* an O vacancy in amorphous InGaZnO4, 168-atom sample no. 2: r²SCAN (remark: a learned potential made the glass; not checked against measurements) ⟨E⟩ over all locally relaxed O sites minus E of the most stable configuration found, charge state +2 1.67 eV, σ(E) across all O sites, charge state +2, local relaxation only 0.73 eV